Simulation summary

formula	symmetry	system	theory	remark	surface formation energy [J m-2]
BeGeN2	I-42d	(110) surface, 7.4 Å film	OFR2	doubtful: it includes the strain energy of another functional's geometry	2.3